Simulation summary

* pristine (0001) facet of Ru, ordered monolayer of the phosphonic acid C10H6F17O3P (R-PO(OH)2 → RPO3* + H2, R = 1H,1H,2H,2H-perfluorodecyl), areal density 2.27 nm⁻², 1-molecule supercell: BEEF-vdW on rev-vdW-DF2 geometries (remark: not checked against measurements) per-molecule reaction energy ΔEr (from the uncoated surface and gaseous reactant, ΔEr < 0 favorable) -2.03 eV, φ (uncoated substrate) 5.23 eV
* CH3 adsorbed on the clean NiAl(110) surface, molecular adsorption, coverage 1.08 nm⁻²: r²SCAN+rVV10 slab deformation energy 0.15 eV, ΔE_def of the adsorbate 0.51 eV, interaction energy of the deformed adsorbate and surface -2.32 eV, nonlocal vdW term of the adsorption energy -0.16 eV, ΔE_ZPE on adsorption 0.12 eV, highest adsorbate harmonic frequency 2973 cm-1
* gas-phase negative ion formation via e⁻ + MgFCl → MgF + Cl⁻: ωB97M-V//ωB97X-D3(BJ) (remark: not checked against measurements) thermochemical threshold at 0 K 1.21 eV
* diamond cubic Si [Fd-3m], B on Si's site, charge -1, no free-carrier scattering, 1e20 defects/cm³: PBEsol (partly with r²SCAN force constants) + T-matrix and Boltzmann transport (remark: the same calculation in r2SCAN missed its lab check on dopants that give free carriers) phonon thermal conductivity degradation (T = 300 K) 19 %, excess thermal resistivity at room temperature 1.8 m K/kW
* initially bare amorphous InGaZnO4, after replacing 7.7 O per nm² by 2 F each, removal of one surface atom as ZnF2(g), 1.16 nm² cell: HSE06//r²SCAN+rVV10 (remark: not checked against measurements; a rebuilt layer, which a real surface needn't reach; an upper bound; one patch of a glass that a learned potential made) energy cost of removal at the easiest site found, with any ligands abstracted from the surface 2.95 eV
* bare W(110), reaction Hf(NMe2)4 → C8H23HfN4* + H* (by C-H scission; Hf(NMe2)4 = tetrakis(dimethylamido)hafnium) at a full inhibitor layer of benzenethiol (bound by PhSH → C6H5* + S* + ½ H2; 2.0 per nm²), 1.48 nm² cell, gas at 10 Pa: transition-state theory on optB88-vdW//r²SCAN+rVV10 (remark: not checked against measurements; a product has no bond to the surface, and might desorb; an unconfirmed saddle; with estimated vibrations) log10 of the back-reaction rate constant in s⁻¹ at 250 °C 10.4
* the aqueous equilibrium [Zn(H2O)6]²⁺ + C4H5NO4²⁻ ⇌ [Zn(C4H5NO4)(H2O)3] + 3 H2O, ligand, in any protonation state: iminodiacetate: r²SCAN-D4/SMD//B3LYP-D4 with no outer waters (remark: the same calculation in ωB97M-V/SMD missed its lab check; the method's mean absolute error on like measurements is 8.8 log units) log10 of the stability constant at 25 °C 19.4
* AlMe3 adsorbed on α-cristobalite SiO2(101) with 4.9 OCH3 per nm², coverage 0.61 per nm², reacted: split into AlC2H6 (on O) and C2H6 (with CH3 from the surface, unbound), 1 Al-C bond opened: ωB97M-V//r²SCAN+rVV10 (remark: not checked against measurements; counts from the monomer, though the vapour can be largely dimers; other products may be lower) reactive adsorption energy from the gas (negative if exothermic) -3.28 eV
* α-Al2O3, point defect Fe_i, charge -1, spin 1/2, about C1 symmetry, nucleus: Al with 4 O at 1.78 to 2.20 Å and 1 Fe at 2.14 Å, 2.14 Å from the atom with the most spin: PBEsol on HSE06 geometries (remark: this charge is never the stable one; the isotropic part lacks core polarization) a_iso(²⁷Al) -134 MHz, ²⁷Al dipolar hyperfine coupling b (A∥ = a_iso + 2b) -1.79 MHz
* NH2/NH-terminated β-Si3N4(0001) (6.0/6.0 per nm²) after swapping 6.0 NH2 per nm² for Br, 1.50 nm² supercell: r²SCAN+rVV10 mean Bader charge of added Br bonded to 1 Si -0.72 e, average Br–Si bond length of added Br bonded to 1 Si 2.242 Å
* MoO2Cl2 adsorbed on Mo(110) precovered with 14.3 Zn per nm², 1.12 nm² cell: r²SCAN+rVV10//rev-vdW-DF2 (remark: the same calculation in rev-vdW-DF2 missed its lab check on clean surfaces) adsorption energy E_ads (negative = bound) -1.79 eV
* dissociation of adsorbed CF3CHCHC(CF3)O into CF3CCHC(CF3)O* and H* on Al-terminated θ-CuAl2(001): harmonic transition-state theory on RPBE//rev-vdW-DF2 (remark: the surface itself rearranges) base-10 logarithm of the per-site reverse rate constant in s⁻¹ at 300 °C and unit coverages 6.0